Computed values

crystal  case  theory  remark  equilibrium charge state with EF = E_VBM of InP [e]  q (EF at InP CBM) [e]
P-on-In defect near the interface of HfO2 on an In-terminated InP(001) substrate  3.6 Å into the InP from interface 1, the upper cation-terminated (001) face of InP against HfO2, at a site bonded to 4 P  TASK  one site in one model; shallow levels aren't counted; includes a wider rearrangement of the stack; its depth differs with its charge  2  0.00
In dangling bond with two P and one O back bonds near the interface between Al2O3 and In-terminated InP(001)  d = 0.4 Å into InP, measured from interface 1 (Al2O3 on the upper, cation-terminated (001) face of InP)  HISS  one site in one model; shallow levels aren't counted; includes a wider rearrangement of the stack  1  0.00